Task: estimate the DFT (PBEsol) result for Na2CaBe2F8 [R-3m].
Answer: calculated direct gap Eg,dir 7.142 eV

Task: estimate the DFT (PBEsol) result for β-Mo2N.
Answer: reflectivity at 589 nm 57.55 %, refractive index n (λ = 589 nm) 4.453 and refractive index n (λ = 193 nm) 1.430

Q: What does GW (G₀W₀@r²SCAN) give for Pb2Hf2ZrO8 [C2/m]?
A: The calculated electronic band gap is 4.56 eV.

Q: What does r2SCAN meta-GGA give for CdBH5 [C2/c] (fixed ZnBH5 cell)?
A: The harmonic average of the effective mass of holes over crystal directions is 0.734 m_e.

Task: estimate the DFT (PBEsol) result for TlCoCrO6 [P312] (fixed TlIrCrO6 cell).
Answer: calculated electronic band gap 0.00 eV

Q: What does PET-OMat-S (machine-learned potential) give for LuCu5 [P6/mmm]?
A: The lowest Γ-point phonon frequency excluding acoustic modes (imaginary reported as negative) is 36.84 1/cm.

Task: estimate the WC result for Pb3Cd2S3Te2 [R3m].
Answer: electron effective mass 0.20 m_e

Q: What does DFT (PBEsol) give for B2 TaRu [Pm-3m] (at 4.5 GPa)?
A: The calculated electronic band gap is 0.00 eV.

Task: estimate the WC result for Cu4MnSi2S7 [C2].
Answer: maximum site-projected spin moment 4.464 μ_B

Q: What does DFT (PBEsol) give for GeZrO3 [R3m] (remark: doubtful)?
A: The harmonic average of the effective mass of holes over crystal directions is 1.419 m_e.

Q: What does HSE06 hybrid DFT give for Ba5Se4Te [I4/m] (remark: doubtful: two programs disagree under PBEsol)?
A: The calculated electronic band gap is 2.68 eV.

Q: What does r2SCAN meta-GGA give for Cu3AsSe4 [P-43m] (uniaxial [001] strain of -1%)?
A: The mass per unit volume is 5.636 g/cm³, the average nearest-neighbour interatomic distance is 2.393 Å, the shortest center-to-vertex distance in the As coordination polyhedron is 2.481 Å, the longest As–X distance (X = first-shell neighbor) is 2.481 Å and the average Poisson strain is 0.400 %.
Measurements on unstrained Cu3AsSe4 (sphalerite) find a density of 5.61 g/cm³ (experimental).

Q: What does DFT (PBEsol) give for RuGe4 [P3121] (remark: without LO-TO splitting)?
A: The maximum zone-center phonon frequency (no LO-TO splitting) is 259 1/cm.

Task: estimate the DD-r²SCANH result for MgZn3Se4 [P-43m].
Answer: calculated direct gap Eg,dir 3.060 eV

Q: What does r²SCAN+D3(BJ) give for Ga2SeS [R3m] (+2% biaxial (0001) strain at constant perpendicular cell length)?
A: The lowest Γ-point phonon frequency excluding acoustic modes (imaginary reported as negative) is 61.80 1/cm.

Task: estimate the r2SCAN meta-GGA result for TaVO4 [Pmc21] (remark: without LO-TO splitting).
Answer: maximum zone-center phonon frequency (no LO-TO splitting) 789 1/cm

Q: What does DFT (PBEsol) give for Hf3Si3N8 [R3]?
A: The electron effective mass is 1.00 m_e.

Q: What does HSE06 hybrid DFT give for GeMnSe4 [C2/m]?
A: The DOS near EF (about ±0.2 eV) is 0.120 states/eV per atom, the spin polarization around the Fermi energy is 47.44 % and the maximum site-projected spin moment is 3.644 μ_B.

Task: estimate the r2SCAN meta-GGA result for Sn2CrTe2F2 [P-4m2] (remark: not the ground state).
Answer: E_form -1.00 eV per atom

Q: What does r2SCAN meta-GGA give for Fe2Pt5Ni3 [C2/m] (+2% uniaxial strain along [010])?
A: The total magnetic moment per atom is 1.05 Bohr magnetons per atom.

Q: What does HSE06 hybrid DFT give for Ba2SrIn2As4 [C2/m] (+1.6% biaxial strain in the (001) plane)?
A: The calculated direct gap Eg,dir is 0.710 eV, the energy relative to the unstrained structure is 3.842 meV per atom and the avg. in-plane stress (+ = tension) is 1.282 GPa.

Q: What does SevenNet-0 (machine-learned potential) give for V4N [Pm-3m]?
A: The longitudinal sound speed in the polycrystalline material is 8.074 km/s, the shear sound speed (polycrystalline) is 3.121 km/s and the θD from elastic constants is 464.1 K.

Q: What does OFR2 give for Sc2OsCu [P4/mmm]?
A: The calculated electronic band gap is 0.00 eV.

Task: estimate the HSE06 hybrid DFT result for Mg2In4AlZnSn4 [I222].
Answer: calculated electronic band gap 0.00 eV